First-principles data

Hf2CuSi4 (space group Cmcm) by HISS => calculated E_g 0.00 eV
Ti4IrAu (space group P4/mmm) by DFT-LDA => calculated E_g 0.00 eV